Simulation summary

Q: What does harmonic transition-state theory on optB88-vdW//rev-vdW-DF2 give for H2O(ads) → OH(ads) + H(ads) on Mo(110) at a CH2CHCH2 precoverage of 2.7 nm⁻² (1.12 nm² cell) (remark: the same calculation in rev-vdW-DF2 missed its lab check on clean surfaces' barriers)?
A: The log10 of the forward rate constant in s⁻¹ (200 °C) is 10.2, the log10 of the forward rate constant in s⁻¹ (300 °C) is 10.6, the log10 of the forward rate constant in s⁻¹ (400 °C) is 10.9 and the log10 of the backward rate constant in s⁻¹ (300 °C, per site at unit coverages) is -1.6.